Calculated properties

Li2MgCdCl6 [R3, rhombohedral]
functional: HSE06
calculated bandgap: 5.39 eV

SiH2S [Pmmn]
functional: r2SCAN+rVV10
Si–H nearest-neighbor distance: 1.48 Å
Si–S nearest-neighbor distance: 2.14 Å

ScV<sub>6</sub>Ge<sub>6</sub> [P6/mmm, #191]
functional: r2SCAN
plasma frequency: 2.31 eV
root mean square (RMS) electron velocity on the Fermi surface: 3.78 ×10⁵ m/s
figure of merit ρ<sub>0λ</sub>: 36.5 ×10⁻¹⁶ Ω m²
lowest plasma frequency ω<sub>p</sub>: 2.01 eV
maximum plasma energy ħω_p: 2.45 eV
ρλ product along the best axis: 33.0 ×10⁻¹⁶ Ω m²

La<sub>8</sub>Ga<sub>2</sub>Al [Immm, #71]
functional: r2SCAN
bare Drude plasma energy: 2.46 eV
minimum Drude plasma frequency over polarization directions: 2.36 eV
lowest plasmon energy ħω_pl: 10.87 eV
LSPR quality factor −ε′/ε″ (λ = 633 nm): 0.42
absorptance averaged over the solar spectrum in the opaque limit: 33 %
luminous transmittance of a 10 nm thick film: 19 %

Ba<sub>2</sub>YPoO<sub>6</sub> [R-3, #148]
functional: r2SCAN
N(E<sub>F</sub>) with SOC: 0.20 per eV per atom

KInNbCl<sub>6</sub> [P-31c, #163]
functional: r2SCAN+rVV10
effective density of states in the valence band at 300 K: 2.3e+20 cm⁻³
energy separation to the next valence band of the same spin: 0.00 eV
splitting between the highest spin-up and highest spin-down valence states: 1.29 eV

Ca<sub>2</sub>AgGe<sub>3</sub> [Fddd, #70]
functional: r2SCAN
electronic density of states at the Fermi level N(E<sub>F</sub>): 0.19 per eV per atom

NaInBr<sub>2</sub> [Fd-3m, #227]
functional: HSE06
calculated smallest direct band-gap energy E<sub>g</sub>,dir: 3.58 eV
calculated fundamental gap including spin–orbit effects: 2.91 eV

LaBi<sub>7</sub>Ti<sub>6</sub>O<sub>24</sub> [P1, #1]
functional: r2SCAN
average volume of lanthanum atoms by Bader partitioning: 16.9 Å³
average volume of bismuth atoms by Bader partitioning: 18.0 Å³
average volume of titanium atoms by Bader partitioning: 7.0 Å³
average volume of oxygen atoms by Bader partitioning: 12.7 Å³

La<sub>2</sub>YNi [Pnma, #62]
functional: r2SCAN
total magnetic moment per atom: 0.08 μ_B/atom

Na3NpO4(OH)2·6H2O [C2/c]
functional: r2SCAN+rVV10
elastic stiffness C44: 15.7 GPa
elastic stiffness C55: 19.1 GPa
elastic stiffness C66: 13.4 GPa
elastic stiffness C15: -2.8 GPa
elastic stiffness C25: 1.2 GPa
elastic stiffness C35: -8.1 GPa

Ag2Au3 [I4/mmm]
functional: r2SCAN
number of electrons in occupied 4d states per Ag atom: 9.9
E<sub>F</sub>-referenced center of mass of the occupied Ag 4d partial DOS: -4.66 eV
number of electrons in occupied 5d states per Au atom: 9.8
E<sub>F</sub>-referenced center of mass of the occupied Au 5d partial DOS: -4.32 eV

Ca<sub>3</sub>SnI<sub>8</sub> [R-3m, #166]
functional: r2SCAN+rVV10
volume: 40.6 Å^3/atom

SrZrSb<sub>2</sub> [R-3m, #166], Mössbauer signal from 121Sb nuclei
functional: r2SCAN+rVV10
Sb isomer shift relative to InSb: 1.12 mm/s
quadrupolar coupling constant at the Sb nucleus: 1.48 mm/s
V<sub>zz</sub> at the Sb nucleus: -3.38 ×10²¹ V/m²
quadrupole asymmetry parameter for antimony: 0.00

CsLiZrS<sub>3</sub> [Cmcm, #63]
functional: r2SCAN
ratio of bulk modulus to shear modulus: 1.45
speed of longitudinal sound waves: 4.43 km/s
transverse acoustic velocity: 2.66 km/s
Debye velocity: 2.94 km/s
Debye temperature θ<sub>D</sub>: 301 K
lower limit of lattice thermal conductivity: 0.64 W/(m·K)

C<sub>11</sub>H<sub>11</sub>NO<sub>3</sub> [P-1, #2]
functional: r2SCAN+rVV10
number of electrons in occupied 2p states per C atom: 2.6
DOS-weighted average of E − E<sub>VBM</sub> over occupied C 2p states: -5.36 eV
number of electrons in occupied 1s states per H atom: 0.6
DOS-weighted average of E − E<sub>VBM</sub> over occupied H 1s states: -5.67 eV
number of electrons in occupied 2p states per O atom: 4.5
DOS-weighted average of E − E<sub>VBM</sub> over occupied O 2p states: -4.25 eV